Se-substituted GaSb (F-43m, 3.12% Se occupancy on the Sb site, 5.5×10²⁰ cm⁻³), periodic array of neutral dopants, at the undoped r2SCAN+rVV10 lattice, no spin-orbit coupling by LAK on r²SCAN geometries (remark: the same calculation in HSE06 missed its lab check; the Fermi level is uncertain; the sampled k-points may miss some valleys) -> EF − EV 1.092 eV, doping-induced increase in optical bandgap 0.367 eV
a shorted capacitor of polar (Pca21) ZrO2 (001) between Ti-ended TiN(111) electrodes, 8 cation planes thick, rock-salt TiN strained to fit the film, abrupt single-domain model, polarization counted from cubic fluorite, with 1/2 F added for each outermost cation at its top interface, polarized toward the top interface by RPBE on r²SCAN+rVV10 geometries (remark: not checked against measurements; a band edge is near the Fermi level in r2SCAN+rVV10, so carriers may spill into the film in the reference capacitor; electrons in the film probably pin an interface's barrier in the reference capacitor) -> n-type Schottky barrier shift at the top interface with respect to the stoichiometric case 0.52 eV
diffusion of hydrogen in bulk tungsten by RPBE (remark: the same calculation in r2SCAN missed its lab check) -> relative stability of substitutional H (energy above the lowest-energy H state there) 2.00 eV, energy penalty for interstitial occupancy by H relative to its most stable state there 0.00 eV
non-crystalline In–Ga–Zn oxide with [In]:[Ga]:[Zn] = 1:1:2, Ga atom (bonded to 4 O; 3.51 Å from the defect) at interstitial H (charge -1; as H on metal; nearest metals Ga at 1.7 Å, Zn at 1.8 Å, Zn at 2.3 Å, Ga at 2.4 Å and Ga at 3.5 Å) by LAK on r²SCAN geometries (remark: such values missed their lab check; a learned potential made the glass; usually not the lowest form at this charge) -> nuclear quadrupole coupling constant C_Q of ⁷¹Ga -11.9 MHz
monoclinic gallia, Cd dopant on a Ga site (CdGa), on the Ga site with 6 O neighbours at a mean 2.00 Å, net spin 1 μB at charge 0 and 0 μB at charge -1 by HISS + one-dimensional multiphonon theory with HSE06 coupling (remark: the host also self-traps holes; from an extrapolated curve; near or past the s-wave limit, so it only shows fast capture; such values missed their lab check badly, and real capture can be far faster) -> hole capture cross-section σp at 300 K via direct multiphonon emission, defect charge q = -1 before capture 3e-13 cm²
alpha-aluminium oxide (R-3c), Ga–Cu defect pair (Ga_Al–Cu_i), charge +3, spin 1, about C1 symmetry, nucleus: O with 4 Al at 1.91 to 2.13 Å and 1 Cu at 1.92 Å, 1.92 Å from the atom with the most spin by hybrid DFT (HSE06) -> integrated p spin density inside the atomic PAW sphere 0.137 electrons
InGaZnO4 in a low-density amorphous state at 4.75 g/cm³, O atom (bonded to 1 In, 1 Ga and 1 Zn; 2.72 Å from the defect) at interstitial H (charge +1; as a hydroxyl; nearest metals Ga at 2.4 Å, Zn at 2.6 Å, In at 2.7 Å, Ga at 3.2 Å and Zn at 3.3 Å) by DFT (r2SCAN) (remark: not checked against measurements; a learned potential made the glass; includes a lasting rearrangement of the glass; without the cell's charged background, about 0.2 eV higher per unit of positive charge; with the core hole its sign may differ) -> initial-state oxygen 1s core-electron binding energy minus its mean value in the film without defects 0.17 eV, change in the atom's initial-state O 1s binding energy on introducing the defect -0.20 eV
GaN(10-10), with one NH2 on each top Ga and one H on each top N, band of the umbrella of CH3 bonded to Si (3 modes per cell) at the reacting site after the step N-H* + SiMe3(NMe2) → N-SiMe3* + HNMe2, 1.0 nm² cell by rev-vdW-DF2 (remark: the product may have lower forms) -> harmonic vibrational frequency (intensity-weighted average) 1233 cm⁻¹
CO2/α-cristobalite SiO2(101) with 4.9 F nm⁻², coverage 0.61 per nm², intact by ωB97M-V//r²SCAN+rVV10 (remark: not checked against measurements) -> adsorption energy, defined as E(adsorbate/surface) − E(surface) − E(free adsorbate) -0.23 eV
hexagonal palladium silicide (P-62m), Pt in an interstitial position (Pt_i) by optB86b-vdW on r²SCAN geometries (remark: not checked against measurements; it pushes an atom of Pd off its site) -> solution energy of Pt relative to bulk Pt 0.33 eV
gas-phase proton-transfer reaction BBr(OCH3)2 + CH3OH → B(OCH3)3 + HBr by r²SCAN-D4//ωB97X-D3(BJ) (remark: the same calculation in ωB97M-V missed its lab check on activation energies) -> enthalpy of activation at 298 K (singlet pathway, from separated reactants) -4.2 kJ mol⁻¹
non-crystalline In–Ga–Zn oxide with [In]:[Ga]:[Zn] = 1:4:1, O atom (bonded to 2 In and 1 Ga; 2.75 Å from the defect) at an O vacancy holding one H (charge -1; as H on metal; the missing O was bonded to 1 In and 2 Ga; nearest metals In at 1.7 Å, Ga at 1.9 Å, Ga at 1.9 Å, Ga at 3.2 Å and Ga at 3.6 Å) by DFT (r2SCAN) (remark: not checked against measurements; a learned potential made the glass; metals trap two of the electrons, and in HSE06 such forms are almost never as stable as charge +1; without the cell's charged background, about 0.2 eV higher per unit of positive charge; with the core hole its sign may differ) -> initial-state oxygen 1s core-electron binding energy minus its mean value in the film without defects 0.02 eV, change in the atom's initial-state O 1s binding energy on introducing the defect 0.07 eV
gas-phase proton-transfer reaction MoCl3F3 + HCl → MoCl4F2 + HF by CCSD(T)//ωB97X-D3(BJ) (remark: the same calculation in ωB97M-V missed its lab check on activation energies; its basis overbinds saddles with such heavy atoms, so the barrier is probably too low) -> enthalpy of activation at 298 K (singlet pathway, from separated reactants) 76.8 kJ mol⁻¹
a layer of atomic N on the Si-terminated tetragonal WSi2(112) surface, 9.7 N atoms/nm² by r²SCAN+rVV10 on rescaled rev-vdW-DF2 geometries (remark: the same calculation in rev-vdW-DF2 missed its lab check on pure metals; the layer reconstructs the surface, and other reconstructions may be lower; metastable, as a structure with one of the layer's atoms under the surface lies lower) -> average N adsorption energy referenced to gaseous NH3 less 3/2 H2, negative if exothermic 0.07 eV
Mo3Si (Pm-3n), Au migration by the vacancy mechanism, on Mo's site, paired with a vacancy of Mo by RPBE on r²SCAN geometries (remark: not checked against measurements; an upper bound; activation energies built on it missed their lab check) -> energy barrier for migration parallel to [010] 3.09 eV, upper limit on the migration energy for diffusion in all three dimensions 3.42 eV, E_saddle,max (solute hops) − E_min (solute–vacancy pair) 1.63 eV
unsupported (100) nanosheet comprising 6 cationic layers of orthorhombic Pca21-Hf0.5Zr0.5O2, polar axis c, Hf and Zr in alternate planes, in-plane lattice relaxed, with areas as cut, bare, faces named by its polarization as cut by one-shot HSE06 on r²SCAN+rVV10 orbitals and geometries (remark: not checked against measurements; the film left that phase as it relaxed, and what it became depends on the search; the k-mesh can miss a band edge) -> Eea (positively polarised face) 3.02 eV, depth of the conduction band minimum below the vacuum level of the negative polar face 3.02 eV